First-principles data

r²SCAN predicts that monoclinic Na₃Ba₂Si₂ [C2/m, no. 12] (remark: the magnetic order is undecided) has a magnetic moment of 0.0 μB per atom. r2SCAN+rVV10 predicts that orthorhombic Si₂Te [Cmcm, no. 63] has a free path beyond which half of the heat is carried at 300 K by the Boltzmann equation in r2SCAN of 36.2 nm and a share of the heat-carrying phonons' scattering that is by four-phonon collisions at 300 K by the Boltzmann equation in r2SCAN of 11.2 %. isotropic Eliashberg theory in r2SCAN gives orthorhombic YCoSi₂ [Cmcm, no. 63] a superconducting temperature by isotropic Eliashberg theory of 1.1 K. HSE gives rhombohedral KYTe₂ [R3̄m, no. 166] a calculated least direct gap of 3.02 eV. r²SCAN predicts that tetragonal Mg₂MnF₆ [P4₂/mnm, no. 136] has a shear modulus of 44 GPa and a Young's modulus of 115 GPa. r2SCAN+rVV10 predicts that monoclinic MnSb₂Se₄ [C2/m, no. 12] (remark: without scattering by spins) has a mean lattice thermal conductivity with one isotope of each element at 300 K by the Boltzmann equation in r2SCAN of 1.35 W/(m K) and a lattice thermal conductivity in its best direction at 300 K by the Boltzmann equation in r2SCAN of 2.33 W/(m K). r2SCAN, with independent particles predicts that monoclinic Fe₈Al₂Si [C2/m, no. 12] has a film's extinction coefficient k at 193 nm of 1.71 and a film's refractive index n at 193 nm of 1.98. HSE predicts that orthorhombic Sc₂SeS₂ [Fddd, no. 70] has a calculated band gap of 1.5 eV. r²SCAN gives Mg2SnSe4 [Pnma] a bulk modulus of 46 GPa. anisotropic Eliashberg theory in r2SCAN predicts that monoclinic Ti₂CuSi₂ [C2/m, no. 12] has a superconducting temperature by anisotropic Eliashberg theory in r2SCAN, with any correction for spin-orbit coupling of 0.0 K. HSE predicts that tetragonal MgHgSi₂P₄ [I4̄, no. 82] (temperature: 300) has a lattice thermal conductivity in its best direction at 300 K by the Boltzmann equation in HSE06 of 7.81 W/(m K), a mean lattice thermal conductivity with one isotope of each element at 300 K by the Boltzmann equation in HSE06 of 7.82 W/(m K), a share of the heat-carrying phonons' scattering that is by four-phonon collisions at 300 K by the Boltzmann equation in HSE06 of 16.7 %, a free path beyond which half of the heat is carried at 300 K by the Boltzmann equation in HSE06 of 213.3 nm, a lattice thermal conductivity along a at 300 K by the Boltzmann equation in HSE06 of 7.81 W/(m K) and a lattice thermal conductivity along b at 300 K by the Boltzmann equation in HSE06 of 7.81 W/(m K). r2SCAN+rVV10 gives cubic Ba₄GeP₄ [P4̄3n, no. 218] a lattice thermal conductivity along a at 300 K by the Boltzmann equation in r2SCAN of 2.38 W/(m K), a lattice thermal conductivity along b at 300 K by the Boltzmann equation in r2SCAN of 2.38 W/(m K), a lattice thermal conductivity along c at 300 K by the Boltzmann equation in r2SCAN of 2.38 W/(m K), a free path beyond which half of the heat is carried at 300 K by the Boltzmann equation in r2SCAN of 111.5 nm, a mean lattice thermal conductivity with one isotope of each element at 300 K by the Boltzmann equation in r2SCAN of 2.38 W/(m K) and a share of the heat-carrying phonons' scattering that is by four-phonon collisions at 300 K by the Boltzmann equation in r2SCAN of 5.9 %.